According to r2SCAN, LaPd₆Si₃ in #51 has a crystallographic density Dx of 8.71 g cm⁻³, a formation energy with respect to competing phases of 122 meV per atom, an E_coh of 4.95 eV per atom and an electronic DOS g(EF) of 0.44 per eV per atom.
According to r2SCAN, Sr₂GeTcO₆ in #225 has a crystallographic density Dx of 6.23 g cm⁻³, a formation energy with respect to competing phases of 63 meV per atom and an E_coh of 5.49 eV per atom.
At the r2SCAN+rVV10 level, BiGeNbSe₆ in #2 shows a crystallographic density Dx of 5.90 g cm⁻³, a formation energy with respect to competing phases of 18 meV per atom, an E_coh of 3.84 eV per atom and an electronic DOS g(EF) of 0.06 per eV per atom.
According to r2SCAN+U+rVV10, FeNbO₂F₄ in #7 has a crystallographic density Dx of 4.06 g cm⁻³ and a formation energy with respect to competing phases of 9 meV per atom.
According to r2SCAN+U, ZnNi₂ZrO₅ in #5 has a crystallographic density Dx of 5.95 g cm⁻³.
At the r2SCAN level, MnB in Cmcm shows a crystallographic density Dx of 6.54 g cm⁻³, a formation energy with respect to competing phases of 11 meV per atom, an E_coh of 5.17 eV per atom and an electronic DOS g(EF) of 0.31 per eV per atom. Experimentally, MnB (orthorhombic, Pnma) has a density of 6.36 g/cm³ (theoretical density from lattice).
At the r2SCAN level, Ba₂MgMn₃N₄ in #187 shows a crystallographic density Dx of 5.73 g cm⁻³, an E_coh of 3.96 eV per atom and an electronic DOS g(EF) of 0.269 per eV per atom.
According to r2SCAN, CsBiMoSe₅ in #4 has a crystallographic density Dx of 5.42 g cm⁻³, a formation energy with respect to competing phases of 64 meV per atom and an E_coh of 3.34 eV per atom.
At the r2SCAN level, Cs₁₂BaI₁₄ in #148 shows a crystallographic density Dx of 4.30 g cm⁻³ and an E_coh of 2.83 eV per atom.
At the r2SCAN level, MnV₂S₃ in #167 shows a crystallographic density Dx of 4.35 g cm⁻³, a formation energy with respect to competing phases of 19 meV per atom and an E_coh of 4.81 eV per atom.
At the r2SCAN+rVV10 level, V2OS3 in Pm shows a crystallographic density Dx of 3.81 g cm⁻³, a formation energy with respect to competing phases of 58 meV per atom, an E_coh of 5.07 eV per atom and an electronic DOS g(EF) of 0.16 per eV per atom.
At the r2SCAN level, TcMn₂C in #194 shows a crystallographic density Dx of 8.26 g cm⁻³, an E_coh of 5.03 eV per atom and an electronic DOS g(EF) of 0.555 per eV per atom.
According to r2SCAN+rVV10, In4Sn3O12 in P-1 (no spin) has a crystallographic density Dx of 7.28 g cm⁻³ and an E_coh of 4.81 eV per atom. In experiments on In4Sn3O12 (rhombohedral, R-3), the density is 7.303 g/cm³ (calculated from X-ray cell).
According to r2SCAN, RaAu₂SnS₄ in #50 has a crystallographic density Dx of 6.30 g cm⁻³, a formation energy with respect to competing phases of 38 meV per atom and an E_coh of 3.77 eV per atom.
At the r2SCAN level, Lu₂MoFe₃ in #194 shows a crystallographic density Dx of 10.28 g cm⁻³, a formation energy with respect to competing phases of 72 meV per atom, an E_coh of 4.69 eV per atom and an electronic DOS g(EF) of 1.00 per eV per atom.
According to r2SCAN, Zn₂Ga₂O₅ in #194 has a crystallographic density Dx of 5.94 g cm⁻³, a formation energy with respect to competing phases of 90 meV per atom and an E_coh of 4.37 eV per atom.